Simulation summary

formula & system & theory & remark & result \\
\hline
loss of one Cl atom from adsorbed SiCl₃ to the Mo(110) surface, leaving SiCl₂* and Cl* & - & optB88-vdW//rev-vdW-DF2 & the same calculation in rev-vdW-DF2 missed its lab check; the saddle is mainly another motion than the bond's breaking & forward barrier Ea,fwd, referenced to the adsorbed reactant 0.02 eV \\
isomerization of the cyclic adsorbate cyclo[CCCH(O)CHCHCH]* to ring-opened CHCHCHCCCHO* on Ru(101̄1) & - & RPBE//rev-vdW-DF2 & - & forward barrier Ea,fwd, referenced to the adsorbed reactant 0.78 eV \\
the reaction IrO(cod)* → IrO* + cod* on Ir(211) & cod: 1,5-cyclooctadiene & rev-vdW-DF2 & this method missed its lab check & forward barrier Ea,fwd, referenced to the adsorbed reactant 0.93 eV \\
dissociation of adsorbed H₂ into 2 adsorbed H atoms on Rh(111) at a Cl precoverage of 4.0 nm⁻² & 1.01 nm² of surface per periodic cell & optB88-vdW//rev-vdW-DF2 & the same calculation in rev-vdW-DF2 missed its lab check on clean surfaces' barriers & forward barrier Ea,fwd, referenced to the adsorbed reactant 0.08 eV; reverse reaction barrier with respect to separately adsorbed products 0.35 eV; transition-state energy relative to the gas-phase reactant -0.18 eV; ΔETS relative to the clean surface (gas-phase reference for both) 0.17 eV \\